Computed values

## K2CdSn (Cmcm), neutral Sn interstitial, 32-atom cell
r²SCAN+D3(BJ)-ATM results
total magnetic moment per cell: 0.000 μ_B
maximum atom-resolved spin moment: 0.000 μ_B

## Ba2V2O7 (#12), (110) facet, 6.2 Å film
r²SCAN+rVV10 results
IP: 5.6 eV

## chalcopyrite MgGeP2, Ag-for-Ge substitution, 12.5% Ag
r²SCAN results
cell parameter a: 5.757 Å
c lattice constant: 10.73 Å
mean dopant–neighbour distance over the 4 closest atoms: 2.463 Å
ΔV_atom/V_atom: 1.071 %

## InGa5Te4S2 (#8)
rVV10 results
direction-averaged hole mass m_h (harmonic mean): 0.639 m0

## Al3PAs2 (#119)
r²SCAN+D3(BJ) results
optical absorption threshold at 10 per micron: 3.542 eV
R(589 nm): 26.30 %
index of refraction at 589 nm: 3.106
k at 589 nm: 0.000
index of refraction at 193 nm: 1.496
k at 193 nm: 2.938

## Mg6RhBi2 (#189), (10-10) facet, 7.0 Å film
HSE results
density of electronic states g(E) within roughly 0.2 eV on either side of the Fermi level: 0.136 states/eV per atom

## Mo3VTe8 (#25)
HSE03 results
remark: doubtful
maximum atom-resolved spin moment: 1.736 μ_B

## ordered PbS0.2Te0.8 (#12), (010) facet, 9.0 Å film
HSEsol+SOC results
theoretical minimum direct band gap: 1.115 eV